Calculated properties

We ran rev-vdW-DF2 on Si<sub>3</sub>H<sub>8</sub> on Co/Si-terminated CoSi(100) with preadsorbed acac (2.6 nm⁻²) (1.56 nm² cell, acac: acetylacetonate) (remark: this method missed its lab check on clean surfaces; an adsorbate has partly split; it may split as it lands) and found that its adsorption energy (negative if bound) is -1.45 eV. When adsorbed CH<sub>3</sub>OH on Ir(211) with preadsorbed CH<sub>2</sub>CHCH<sub>2</sub> at 1.8 per nm² (supercell area of 1.09 nm²) is calculated with rev-vdW-DF2 (remark: this method missed its lab check on clean surfaces), the adsorption energy (negative if bound) is -0.74 eV and the change in adsorption energy from the clean surface (positive if weaker) is 0.17 eV.